Q: What does DFT-PBE give for a neutral missing titanium atom in tetragonal SrTiO₃ (supercell size: 40 atoms, reference: pure elements) (remark: doubtful: it includes the strain energy of another functional's geometry)?
A: The formation energy is 14.6 eV.

Task: estimate the rSCAN result for a neutral missing scandium atom (site 2 of 5) in ScZr (P3m1) (40-atom simulation cell, Sc-rich chemical potentials) (remark: doubtful: it includes the strain energy of another functional's geometry).
Answer: formation energy 2.4 eV

Q: What does DFT-PBE give for neutral antisite indium on the aluminum sublattice (site 2 of 2) in InAl₃P₄ (I4̄2m) (supercell size: 32 atoms, reference: pure elements) (remark: doubtful: it includes the strain energy of another functional's geometry)?
A: The formation energy is 1.1 eV.

Q: What does PET-OMat-S (machine-learned potential) give for a neutral missing aluminum atom (next to 3 P and 1 Sb) in Al₂PSb (R3m) (supercell size: 28 atoms, reference: pure elements)?
A: The formation energy is 3.0 eV.

Task: estimate the PET-OMAD-S (machine-learned potential) result for a neutral missing aluminum atom in MgAu₂Al (P6₃/mmc) (supercell size: 32 atoms, reference: pure elements).
Answer: formation energy 1.5 eV

Q: What does DFT (LDA) give for neutral interstitial fluorine in MgMn₄O₆ (P1̄) (supercell size: 33 atoms, reference: pure elements) (remark: doubtful: it includes the strain energy of another functional's geometry)?
A: The formation energy is -2.9 eV.

Q: What does DFT-PBEsol give for neutral antisite cobalt on the silver sublattice (next to 6 Ag, 3 Al and 3 Co) in CoAg₂Al₃ (P3m1) (supercell size: 24 atoms, reference: pure elements)?
A: The formation energy is 0.2 eV.

Q: What does LAK give for a neutral missing gallium atom in Hf₅Ga₃ (P6₃/mcm) (32-atom simulation cell, Ga-rich chemical potentials) (remark: doubtful: it includes the strain energy of another functional's geometry)?
A: The formation energy is 3.6 eV.

Q: What does PET-OMat-S (machine-learned potential) give for a neutral missing nitrogen atom (site 2 of 3) in HfTiNbN₃ (Imm2) (supercell size: 30 atoms, reference: pure elements)?
A: The formation energy is 2.8 eV.

Q: What does DFT-PBE give for a neutral Ba vacancy in BaAgBi (P63/mmc) (24-atom cell, from the pure elements) (remark: doubtful: it includes the strain energy of another functional's geometry)?
A: The formation energy is 3.5 eV.

Q: What does PBE+D3(BJ) give for neutral antisite tellurium on the sulfur sublattice (site 3 of 3) in Nb₂S₃Te (P3m1) (supercell size: 24 atoms, reference: pure elements)?
A: The formation energy is 1.2 eV.

Task: estimate the DFT-PBE result for neutral antisite sulfur on the selenium sublattice in Pb₂SSe (R3̄m) (supercell size: 28 atoms, reference: pure elements) (remark: doubtful).
Answer: formation energy 0.1 eV

Q: What does DFT-PBEsol give for a neutral H interstitial in GaAlN2 (P3m1) (36-atom cell, from the pure elements)?
A: The formation energy is 3.0 eV.

Q: What does PW91 give for a neutral Mn vacancy in Sr2MnO4 (I4/mmm) (28-atom cell, from the pure elements) (remark: doubtful: it includes the strain energy of another functional's geometry)?
A: The formation energy is 8.6 eV.

Q: What does PET-OMAD-S+D3(BJ) (machine-learned potential) give for a neutral missing selenium atom (site 3 of 3) in Ga₄TeSe₃ (P3m1) (supercell size: 32 atoms, reference: pure elements)?
A: The formation energy is 2.9 eV.

Task: estimate the DFT-PBE result for a neutral missing zirconium atom in Zr₂Ta₃ (R3̄m) (35-atom simulation cell, Zr-rich chemical potentials) (remark: doubtful: it includes the strain energy of another functional's geometry).
Answer: formation energy -0.1 eV

Q: What does DFT-PBE give for a neutral missing germanium atom (site 4 of 4) in Sn₂Ge₇Si₇ (C2) (supercell size: 32 atoms, reference: pure elements) (remark: doubtful: it includes the strain energy of another functional's geometry)?
A: The formation energy is 1.7 eV.

Task: estimate the DFT-PBEsol result for a neutral Si vacancy in SnSiO4 (P-421m) (24-atom cell, from the pure elements).
Answer: formation energy 13.9 eV

Task: estimate the DFT-PBEsol result for a neutral missing nickel atom in NiAl₄ (C2/m) (30-atom simulation cell, Ni-rich chemical potentials).
Answer: formation energy 1.8 eV

Task: estimate the DFT-PBEsol result for a neutral H interstitial in 3C-SiC (F-43m) (54-atom cell, C-rich).
Answer: formation energy 2.3 eV

Task: estimate the DFT-PBEsol result for neutral antisite tellurium on the tin sublattice in SnTe (R3̄m) ((0001) biaxial strain ε = +0.75%, 32-atom cell, Te-rich limit).
Answer: formation energy 0.6 eV

Q: What does DFT-PBE give for a neutral Sc vacancy (site 1 of 4) in Sc6AlInN8 (P2/m) (32-atom cell, from the pure elements)?
A: The formation energy is 9.1 eV.

Q: What does MACE-MPA-0 (machine-learned potential) give for a neutral Nb-on-Ta antisite in TaNbC2 (P4/mmm) (32-atom cell, from the pure elements)?
A: The formation energy is 0.2 eV.

Task: estimate the WC result for a neutral Cu interstitial in LuNiP (F-43m) (24-atom cell, from the pure elements) (remark: doubtful: it includes the strain energy of another functional's geometry).
Answer: formation energy 1.9 eV

Task: estimate the SevenNet-0 (machine-learned potential) result for neutral interstitial nitrogen in rocksalt ZrC (32-atom simulation cell, C-rich chemical potentials).
Answer: formation energy 2.1 eV

Task: estimate the PBE+D3(BJ) result for a neutral missing oxygen atom (site 2 of 2) in SiO₂ (Fddd) (36-atom simulation cell, Si-rich chemical potentials) (remark: doubtful: it includes the strain energy of another functional's geometry).
Answer: formation energy 1.3 eV

Q: What does MACE-MPA-0 (machine-learned potential) give for a neutral missing carbon atom (next to 1 Ga and 3 Nb) in GaNbC₂ (P6₃mc) (supercell size: 32 atoms, reference: pure elements)?
A: The formation energy is 0.6 eV.

Task: estimate the SevenNet-0 (machine-learned potential) result for a neutral germanium vacancy (site 1 of 2) in 4H-Ge ((0001) biaxial strain ε = -3%, 32-atom cell, relative to the pure elements).
Answer: formation energy 0.9 eV

Task: estimate the PET-OMat-S (machine-learned potential) result for a neutral missing phosphorus atom in KSnP (P6₃mc) (supercell size: 24 atoms, reference: pure elements).
Answer: formation energy 1.3 eV

Task: estimate the DFT-PBEsol result for neutral antisite copper on the zirconium sublattice in Zr₃Cu₂Zn (Fd3̄m) (supercell size: 24 atoms, reference: pure elements).
Answer: formation energy 0.6 eV

Task: estimate the DFT-r2SCAN result for a neutral missing barium atom (site 2 of 2) in Ba₃P₄ (Cc) (28-atom simulation cell, P-rich chemical potentials).
Answer: formation energy 1.7 eV

Task: estimate the PET-OMat-S (machine-learned potential) result for a neutral Al-on-Na antisite in NaAlTe2 (Amm2) (36-atom cell, from the pure elements) (remark: doubtful: it includes the strain energy of another functional's geometry).
Answer: formation energy 0.3 eV